{"compound": "BaAu5Ga2", "space_group": "Immm", "method": "r²SCAN", "g(E_F) [per eV per atom]": 0.36}
{"compound": "NaMo3Se3", "space_group": "P63/m", "method": "r²SCAN", "g(E_F) [per eV per atom]": 0.011}
{"compound": "NiPt2Cu", "space_group": "P4/mmm", "method": "r²SCAN", "g(E_F) [per eV per atom]": 0.68}
{"compound": "NbPdCu2", "space_group": "Pmmn", "method": "r²SCAN", "g(E_F) [per eV per atom]": 0.55}
{"compound": "Ba5GaAt5", "space_group": "C2/m", "method": "r2SCAN+rVV10", "g(E_F) [per eV per atom]": 0.12}
{"compound": "WCo2Ni6", "space_group": "C2/m", "method": "r²SCAN", "g(E_F) [per eV per atom]": 0.97}
{"compound": "La6Co13In", "space_group": "I4/mcm", "method": "r²SCAN", "g(E_F) [per eV per atom]": 0.68}
{"compound": "NiAg3Au12", "space_group": "P4/mmm", "method": "r²SCAN", "g(E_F) [per eV per atom]": 0.32}
{"compound": "CaLaIrGe2", "space_group": "C2/m", "method": "r²SCAN", "g(E_F) [per eV per atom]": 0.48}
{"compound": "Sc2Co3Zn", "space_group": "R-3m", "method": "r²SCAN", "g(E_F) [per eV per atom]": 0.61}
{"compound": "Sc2Zn3Ge", "space_group": "Pmm2", "method": "r²SCAN", "g(E_F) [per eV per atom]": 0.58}
{"compound": "Cr3Co2N", "space_group": "P4_132", "method": "r²SCAN", "g(E_F) [per eV per atom]": 0.46}